Computed values

## ordered Cd0.5Zn0.5O [P3m1]
HISS results
calculated band gap Eg: 1.61 eV

## KTlI2 [R3m], +1.5% [11-20] uniaxial strain
r2SCAN results
calculated band gap Eg: 3.28 eV

## Pd2GeSi [Pmc21]
HSE12+SOC results
calculated band gap Eg: 0.00 eV

## PbBrI [R-3m]
rVV10 results
calculated band gap Eg: 1.87 eV